Calculated properties

Compound	Case	Method	Remark	EB(C 1s) (adsorbate-free surface E_vac = 0, calibrated to one experimental line) [eV]
hydroxylated m-HfO2(001) at a bridging OH coverage of 7.6 nm⁻²	C atom (bonded to 3 H and C; 4.4 Å above the adsorbate-free surface's top heavy atom) of intact adsorbed acetylacetone (enol), coverage 0.95 per nm²	PBEsol ΔSCF on r2SCAN+rVV10 geometries	its lab check passed, but had no case like this; at best metastable, as a reacted form is lower	290.86
amorphous SiO2 slab with 2.1 –OSiMe3/nm² and 2.1 OH/nm² on its surface	surface C atom (bonded to 3 H, and to C of the adsorbate; 0.2 Å below the adsorbate-free surface's top heavy atom) beside reacted 2,2,6,6-tetramethyl-3,5-heptanedione (enol) (turned into C12H23O2 (with CH3 from the slab, on Si)), coverage 0.69 per nm²	HSE06 ΔSCF on r2SCAN+rVV10 geometries	its lab check passed, but had no case like this; one small patch, and a learned potential made the glass; the surface is metastable, as it has a lower form; other products may be lower	289.02